Simulation summary

At the PBE+D3(BJ) level, a sheet of Sr2CuO2I2 [I4/mmm] (3 layers) shows a mean distance to the nearest neighbour of 2.564 Å, a height between the outermost atoms of 26.32 Å and a mean spacing of the layers of 9.754 Å. According to GGA-PBEsol, a film, in (111) orientation, of GdPt3 (about 9 Å thick, with La for the outermost Gd) has a mean distance to the nearest neighbour of 2.827 Å, a height between the outermost atoms of 7.951 Å and a distance from a replaced site to the nearest atom of the rest of the film of 2.934 Å. According to GGA-PBEsol, a sheet of Nb3SnSe8 has a mean distance to the nearest neighbour of 2.601 Å, a height between the outermost atoms of 3.150 Å, a lattice constant a of 7.289 Å and a mean distance from Se to its 3 nearest neighbours of 2.627 Å. At the GGA-PBE level, a film, in (100) orientation, of ordered Zr0.5Ti0.5Si (about 8 Å thick (on the ordered crystal's own axes), with Ni for the outermost Ti) shows a mean distance to the nearest neighbour of 2.471 Å, a height between the outermost atoms of 5.774 Å and a distance from a replaced site to the nearest atom of the rest of the film of 2.281 Å. At the GGA-PBEsol level, a sheet of Pd2Pt2Br7Cl shows a mean distance to the nearest neighbour of 2.391 Å, a height between the outermost atoms of 5.393 Å, a lattice constant a of 6.523 Å, a lattice constant b of 8.417 Å, a mean distance from Cl to its 2 nearest neighbours of 2.310 Å and a mean distance from Br to its 2 nearest neighbours of 2.425 Å. At the GGA-PBEsol level, the ordered Ga0.5Al0.5N (010) surface [Pmc21] (10.9 Å film) shows a mean distance to the nearest neighbour of 1.866 Å, a distance between the film's outermost nuclei of 8.939 Å and a shortest distance between two atoms of 1.806 Å. According to GGA-PBEsol, the PtSeTe (11-20) surface [P3m1] (9.8 Å film) has a mean distance to the nearest neighbour of 2.496 Å, a distance between the film's outermost nuclei of 7.510 Å and a shortest distance between two atoms of 2.428 Å. At the GGA-PBEsol level, the zinc-blende indium antimonide (110) surface (13.9 Å film) shows a mean distance to the nearest neighbour of 2.805 Å, a distance between the film's outermost nuclei of 12.11 Å and a shortest distance between two atoms of 2.791 Å.